First-principles data

| compound | system | theory | remark | ΔE‡ for 10 Å migration from the lowest-energy site [eV] |
|---|---|---|---|---|
| an extra Ir atom in amorphous SiO2 with one OH group to six Si | charge 0, mean over cells | PBEsol on r2SCAN geometries | not checked against measurements; the glass is a bond-switching model; a lower path may be missing | 2.59 |
| single Be atom inserted into an organosilicate glass network (SiCOH) with a 2:3 ratio of methyl groups to Si atoms | charge 0, mean over cells | r2SCAN+rVV10 on r2SCAN geometries | not checked against measurements; the glass is a bond-switching model; charge or spin leaves the guest in some cells; a lower path may be missing | 3.36 |
| Rh_i in amorphous Na₂Si₂O₅ | charge +1, mean over cells | DFT (r2SCAN) | not checked against measurements; a learned potential made the glass | 2.50 |
| Ge_i in amorphous Ta₂O₅ | charge +4, mean over cells | HSE06 on r2SCAN geometries | not checked against measurements; a learned potential made the glass; a lower path may be missing | 2.88 |
| extra yttrium atom in phosphosilicate glass with a 1:8 P-to-Si ratio | charge +1, mean over cells | PBEsol on r2SCAN geometries | not checked against measurements; the glass is a bond-switching model; a lower path may be missing; charge or spin leaves the guest in some cells | 4.38 |
| an extra Pt atom in fluorosilicate glass (SiOF) with 7% F | charge 0, mean over cells | DFT (r2SCAN) | not checked against measurements; the glass is a bond-switching model | 1.39 |
| an extra Ge atom in organosilicate glass (SiCOH) with one methyl group to each Si | charge 0, mean over cells | HSE06 on r2SCAN geometries | not checked against measurements; the glass is a bond-switching model; a lower path may be missing | 2.90 |
| an extra Ge atom in hydrogenated amorphous silicon, with 10% H | charge 0, mean over cells | HSE06 on r2SCAN geometries | not checked against measurements; a learned potential made the glass; a saddle is unconfirmed; an electronic state is unsure; may be too low, as a lower state was found | 2.55 |
| single interstitial Ru atom in a-SiBCN:H with 8% H | charge +1, mean over cells | r2SCAN+rVV10 on r2SCAN geometries | not checked against measurements; the glass is a bond-switching model; the guest binds to a flaw of the glass in some cells; a lower path may be missing; charge or spin leaves the guest in some cells; an electronic state is unsure | 2.40 |
| an extra Ta atom in amorphous Al2O3 | charge 0, mean over cells | HSE06 on r2SCAN geometries | not checked against measurements; a learned potential made the glass; an electronic state is unsure; a lower path may be missing | 4.71 |
| Ni_i in amorphous TiO₂ | charge +2, mean over cells | DD-PBE0 on r2SCAN geometries | not checked against measurements; a learned potential made the glass; a lower path may be missing; an electronic state is unsure | 2.15 |
| interstitial Ni in a-SiOₓ with stoichiometry parameter x = 1.5 | charge 0, mean over cells | DFT (r2SCAN) | not checked against measurements; the glass is a bond-switching model | 1.85 |
| an extra K atom in amorphous TeO2 | charge 0, mean over cells | DFT (r2SCAN) | not checked against measurements; a learned potential made the glass; charge or spin leaves the guest in some cells; a lower path may be missing | 1.89 |
| Co_i in amorphous Ge₂As₃Se₅ | charge 0, mean over cells | r2SCAN+rVV10 on r2SCAN geometries | not checked against measurements; a learned potential made the glass; the guest binds to a flaw of the glass in some cells; charge or spin leaves the guest in some cells; an electronic state is unsure; a lower path may be missing | 1.23 |
| one extra Ag atom in carbon-doped silicon oxide (SiCOH) with a 1:3 methyl-to-Si ratio | charge +1, mean over cells | PBEsol on r2SCAN geometries | not checked against measurements; the glass is a bond-switching model | 0.49 |
| Ir_i in amorphous ZnSnO₃ | charge +3, mean over cells | r2SCAN+rVV10 on r2SCAN geometries | not checked against measurements; a learned potential made the glass; a saddle is unconfirmed | 3.88 |
| Y_i in amorphous ZrO₂ | charge +3, mean over cells | DFT (r2SCAN) | not checked against measurements; a learned potential made the glass; a lower path may be missing | 4.62 |
| one Mo interstitial in carbon-doped oxide (SiCOH) with one in four bridges being CH₂ | charge 0, mean over cells | r2SCAN+rVV10 on r2SCAN geometries | not checked against measurements; the glass is a bond-switching model; a lower path may be missing | 2.48 |
| Sr_i in amorphous Ta₂O₅ | charge +2, mean over cells | PBEsol on r2SCAN geometries | not checked against measurements; a learned potential made the glass; a lower path may be missing | 2.63 |
| Ti_i in amorphous LaAlO₃ | charge +1, mean over cells | PBEsol on r2SCAN geometries | not checked against measurements; a learned potential made the glass; charge or spin leaves the guest in some cells; an electronic state is unsure | 2.70 |
| one Be interstitial in carbon-doped oxide (SiCOH) with one in four bridges being CH₂ | charge 0, mean over cells | DD-PBE0 on r2SCAN geometries | not checked against measurements; the glass is a bond-switching model; a lower path may be missing | 3.15 |